DFT results

HSE06 ΔSCF on r²SCAN geometries gives an In atom (with a share of the trapped electrons; neighbours O at 2.21, 2.23, 2.29, 2.33 and 2.60 Å; nearest metal Ga at 2.60 Å; 1.83 Å from the defect) at an O vacancy holding one H (charge -1; as H on metal; the missing O was bonded to 2 In and 1 Ga; nearest metals Ga at 1.5 Å, In at 1.8 Å, In at 2.3 Å, Zn at 3.1 Å and Zn at 3.2 Å) in melt-quenched amorphous InGaZnO4 (quench rate 3 K/ps) (remark: not checked against measurements; a learned potential made the glass; it may ionize in a larger cell; metals trap two of the electrons, and in HSE06 such forms are almost never as stable as charge +1; without the cell's charged background, about 0.2 eV higher per unit of positive charge) a XPS chemical shift ΔEb of the In 3d level relative to its mean in the defect-free film of -0.36 eV.